DFT results

MnSnO$_4$ [P2$_1$/c, #14] by r2SCAN+U -> mass per unit volume 6.17 g/cm3, ΔE vs. competing phases 42 meV atom⁻¹